Computed values

Crystal; Space group; Theory; Calculated energy band gap [eV]; measured
MnSeI; Pmmn; DFT (r2SCAN); 0.00; -
NbI3; C2/m; hybrid DFT (HSE06); 0.99; -
RbBe2CN3; C2; r2SCAN+rVV10; 1.84; -
LaI2; F-43m; r2SCAN+rVV10; 0.00; LaI2 (I4/mmm): band gap 0 eV (metallic, no gap)